| formula | space group | theory | remark | ΔE_mix vs. R3 In₆NP₄As and R3 Ga₆NP₄As [meV/atom] |
|---|---|---|---|---|
| In₂Ga₄NP₄As | P1, no. 1 | WC | doubtful: it includes the strain energy of another functional's geometry | -4.883 |